- In4Al3Sb3As4 [R3m]: MS1 (remark: doubtful: it includes the strain energy of another functional's geometry) formation energy per atom -0.26 eV atom⁻¹
- Ba2Sc2O5 [P4/mmm]: PBEsol formation energy per atom -3.24 eV atom⁻¹
- Hf4N4At3Br [Fmm2]: vdW-DF2 formation energy per atom -1.60 eV atom⁻¹
- Ca2Au4ZnGaIn2 [C222], keeping the Ba2Au4ZnGaIn2 lattice: PBEsol (remark: without LO-TO splitting) highest phonon wavenumber at q = 0 (without LO–TO splitting) 155 cm^-1
- Na2CaSnSTe3 [Cm]: HSE06 theoretical smallest direct gap 2.002 eV
- Ga3AlN2As2 [P3m1]: optB88-vdW V/N 17.2 Å³/atom
- Pt5Al3 [Cmmm]: r2SCAN average DOS within approximately ±0.2 eV of the Fermi level 0.300 states/eV per atom, shear modulus (VRH average) 82.18 GPa, modulus of elasticity (Hill average) 219.8 GPa, Poisson's ratio from the Hill-averaged bulk and shear moduli 0.338, speed of sound (longitudinal, polycrystalline) 4.716 km/s, vt (polycrystal) 2.336 km/s
- Y2ZrIn2 [Immm]: PBEsol frequency of the lowest Γ-point optical mode (negative values denote imaginary frequencies) 38.57 cm^-1, λep 0.452, electron mean free path at room temperature 2.817 nm
- YPd2Al [P63/mmc], external pressure of 3 GPa: r2SCAN (V − V0)/V0 -2.498 %
- NbCu2 [I4/mmm], keeping the NbPt2 lattice: HSEsol theoretical band gap 0.00 eV
- Li2Tl2STe2Se [C2]: HSE06 calculated density 5.577 g/cm3, ⟨dNN⟩ 2.576 angstrom, lattice parameter a 13.65 angstrom, b-axis lattice constant 6.308 angstrom, unit cell dimension c 6.065 angstrom, β angle of the conventional unit cell 115.9 degrees
- BaHgSbH [P4/nmm]: PET-MAD-S 1.6 (machine-learned potential) frequency of the lowest Γ-point optical mode (negative values denote imaginary frequencies) 46.19 cm^-1